Computed values

B3LYP-D4/C-PCM run on the aqueous cleavage of the Si-Ge bond of SiH(SiH3)2-GeH3 (a cluster model of SiGe) by F⁻, 3 further explicit waters, etchant at 1 mol/L, associative path (remark: this method missed its lab check; ωB97M-V's barriers for Ge and SiGe are far above those from measured etch rates) finished: Gibbs free energy at 25 °C of the upper point relative to the lower point (points taken from the ωB97M-V barrier) = 113.0 kJ/mol
B3LYP-D4/C-PCM run on the aqueous cleavage of the Si-Si bond of SiH3-SiH3 (a cluster model of silicon) by H3PO4, 3 further explicit waters, etchant at 1 mol/L, direct path with no adduct (remark: this method missed its lab check) finished: Gibbs free energy at 25 °C of the upper point relative to the lower point (points taken from the ωB97M-V barrier) = 146.7 kJ/mol
B3LYP-D4/C-PCM run on solution-phase oxidation by HO₂⁻ of the Si–Ge linkage in Si(GeH₃)₂F–GeH₃ (a cluster mimicking SiGe, with water as solvent), 3 additional explicit water molecules, 1 M etchant, stepwise oxidation (remark: this method missed its lab check; rough, as its top isn't a saddle; ωB97M-V's barriers for Ge and SiGe are far above those from measured etch rates) finished: Gibbs free energy at 25 °C of the upper point relative to the lower point (points taken from the ωB97M-V barrier) = 28.1 kJ/mol
B3LYP-D4/C-PCM run on aqueous reaction Si(NH₂)₃-NH₂ + HF + HCl (Si–N cleavage, silicon nitride cluster model), 3 additional explicit water molecules, 1 M preassociated etchant, associative pathway (remark: this method missed its lab check; ωB97M-V's Si-N barriers are far below those from measured etch rates) finished: Gibbs free energy at 25 °C of the upper point relative to the lower point (points taken from the ωB97M-V barrier) = 28.5 kJ/mol